Compound; Space group; Case; Method; Result
Gd2RuB6(0 4 1) surface; Pbam; outermost layer B, subsurface 2 B; r2SCAN; outer atoms move out from slab middle (B) -0.25 Å
KTe3O6F; R-3; (0001) surface, ending in K over 3 O; r2SCAN; outer atoms move out from slab middle (K) -0.29 Å
Ba3Ta6Si4O26(10-10) surface; P-62m; outermost layer 2 O, subsurface Ba; r2SCAN; outer atoms move out from slab middle (O) -0.05 Å
Pd5TlAs(1 0 0) surface; P4/mmm; outermost layer a half-occupied layer of Pd2Tl, subsurface Pd3As; r2SCAN; "outer atoms move out from slab middle (Pd) -0.20 Å; outer atoms move out from slab middle (Tl) 0.09 Å"
Mg3Ta6O11; P-3m1; (0001) surface, ending in half a plane of Mg over Mg and 3 O; r2SCAN; outer atoms move out from slab middle (Mg) -0.02 Å
BaHg(1 1 0) surface; Pm-3m; outermost layer BaHg, subsurface BaHg; r2SCAN; "outer atoms move out from slab middle (Ba) 0.03 Å; outer atoms move out from slab middle (Hg) -0.24 Å"
Cu2CdSiSe4; I-42m; (102) surface, ending in Se over Cu2CdSiSe2; r2SCAN; outer atoms move out from slab middle (Se) -0.05 Å
Li4PbO4; Cmcm; (110) surface, ending in Li over 2 Li; r2SCAN; outer atoms move out from slab middle (Li) -0.08 Å
tavorite-type iron fluorosulfate(0 0 1) surface; C2/c; outermost layer a half-occupied layer of Fe, subsurface O; r2SCAN+U; outer atoms move out from slab middle (Fe) -1.68 Å
orthorhombic lanthanum orthoferrite(0 0 1) surface; -; outermost layer 2 O, subsurface O; r2SCAN+U; outer atoms move out from slab middle (O) -0.30 Å
BaCrF6(1 1 -1) surface; C2/m; outermost layer 2 F, subsurface BaCrF2; r2SCAN+U; outer atoms move out from slab middle (F) 0.01 Å
Y4CON2(1 0 1) surface; I4/mmm; outermost layer a half-occupied layer of YO, subsurface YN; r2SCAN; "outer atoms move out from slab middle (O) -0.13 Å; outer atoms move out from slab middle (Y) -0.11 Å"